At the DFT (PBEsol) level, orthorhombic Ag2CdSiS2Se2 (space group No. 42) shows a lowest zone-center optical phonon frequency (negative if imaginary) of 29.90 cm-1. According to EAM (force field), Pt2NiAgAl6 (space group P3m1) has a lowest zone-center optical phonon frequency (negative if imaginary) of 16.03 cm-1. At the EAM (force field) level, tetragonal Fe2PtAu (space group No. 123) shows a lowest zone-center optical phonon frequency (negative if imaginary) of 70.26 cm-1. At the rVV10 level, WMoS2Se2 (space group C2/m) shows a lowest zone-center optical phonon frequency (negative if imaginary) of 18.89 cm-1. At the PET-OMat-S (machine-learned potential) level, In2AlAs2Sb (space group I-4m2) shows a lowest zone-center optical phonon frequency (negative if imaginary) of 42.39 cm-1. At the SevenNet-l3i5 (machine-learned potential) level, trigonal PdTl2F6 (space group No. 164) shows a lowest zone-center optical phonon frequency (negative if imaginary) of 29.34 cm-1. At the PET-OMAD-S (machine-learned potential) level, tetragonal CuHg2BS4 (space group No. 82) shows a lowest zone-center optical phonon frequency (negative if imaginary) of 38.62 cm-1. At the MACE-MPA-0 (machine-learned potential) level, monoclinic HfTa2Nb2C5 (space group No. 12) shows a lowest zone-center optical phonon frequency (negative if imaginary) of 128.9 cm-1. At the PET-OMat-S (machine-learned potential) level, orthorhombic Ti5Ru6Al (space group No. 71) shows a lowest zone-center optical phonon frequency (negative if imaginary) of 133.7 cm-1. At the PET-OMat-S (machine-learned potential) level, orthorhombic Ta2Ni5 (space group No. 72) shows a lowest zone-center optical phonon frequency (negative if imaginary) of -27.55 cm-1. According to DFT (PBEsol), monoclinic Cs2TlAs (space group No. 11) has a lowest zone-center optical phonon frequency (negative if imaginary) of 31.28 cm-1. At the DFT (PBEsol) level, monoclinic Ba2OHI (space group No. 12) shows a lowest zone-center optical phonon frequency (negative if imaginary) of 35.04 cm-1. At the DFT (PBEsol) level, Ca2LaY (space group P4mm) shows a lowest zone-center optical phonon frequency (negative if imaginary) of 75.97 cm-1. According to DFT (PBEsol), CoPt5 (space group P4/mmm) has a lowest zone-center optical phonon frequency (negative if imaginary) of 56.98 cm-1. According to PET-OMat-S+D3(BJ) (machine-learned potential), tetragonal In2GeTe (space group No. 122) has a lowest zone-center optical phonon frequency (negative if imaginary) of 36.57 cm-1. According to DFT (PBEsol), HfZrTa2Si2 (space group I4mm) has a lowest zone-center optical phonon frequency (negative if imaginary) of 108.9 cm-1. At the SevenNet-0 (machine-learned potential) level, tetragonal Nb5VW4 (space group No. 123) shows a lowest zone-center optical phonon frequency (negative if imaginary) of 32.64 cm-1. According to SevenNet-0 (machine-learned potential), tetragonal YTaGe (space group No. 129) has a lowest zone-center optical phonon frequency (negative if imaginary) of 81.37 cm-1. According to PET-OMat-S (machine-learned potential), rhombohedral TlAsTe2 (space group No. 160) has a lowest zone-center optical phonon frequency (negative if imaginary) of 40.38 cm-1. At the SevenNet-0 (machine-learned potential) level, monoclinic Pd3InSn (space group No. 12) shows a lowest zone-center optical phonon frequency (negative if imaginary) of 36.44 cm-1. At the PET-OMat-S (machine-learned potential) level, tetragonal TiCuGeSi (space group No. 129) shows a lowest zone-center optical phonon frequency (negative if imaginary) of 124.9 cm-1. According to DFT (PBEsol), monoclinic Au3O4 (space group No. 14) has a lowest zone-center optical phonon frequency (negative if imaginary) of 53.45 cm-1. According to DFT (PBEsol), Pt5Ge2 (space group C2/c) has a lowest zone-center optical phonon frequency (negative if imaginary) of 51.77 cm-1. At the PET-OMAD-S (machine-learned potential) level, monoclinic Pd3AsSe (space group No. 12) shows a lowest zone-center optical phonon frequency (negative if imaginary) of 54.50 cm-1. According to PET-OMAD-S (machine-learned potential), orthorhombic InGaNAs (space group No. 26) has a lowest zone-center optical phonon frequency (negative if imaginary) of 60.94 cm-1. At the PET-OMAD-S (machine-learned potential) level, orthorhombic Sc5AsSe4 (space group No. 71) shows a lowest zone-center optical phonon frequency (negative if imaginary) of 71.85 cm-1. At the DFT (PBEsol) level, monoclinic YPd2Au8 (space group No. 12) shows a lowest zone-center optical phonon frequency (negative if imaginary) of 59.38 cm-1. At the SevenNet-0+D3(BJ) (machine-learned potential) level, monoclinic Bi4Sb2Se4Te5 (space group No. 8) shows a lowest zone-center optical phonon frequency (negative if imaginary) of 27.78 cm-1. At the PET-OMat-S (machine-learned potential) level, monoclinic La2FeCoCGe2 (space group No. 8) shows a lowest zone-center optical phonon frequency (negative if imaginary) of 95.96 cm-1. At the PET-OMat-S (machine-learned potential) level, tetragonal Hf4NiAl (space group No. 124) shows a lowest zone-center optical phonon frequency (negative if imaginary) of 62.00 cm-1. At the DFT (PBEsol) level, tetragonal AuCu8 (space group No. 139) shows a lowest zone-center optical phonon frequency (negative if imaginary) of 109.1 cm-1. At the DFT (PBEsol) level, orthorhombic Cr5Fe3 (space group No. 65) shows a lowest zone-center optical phonon frequency (negative if imaginary) of 75.68 cm-1.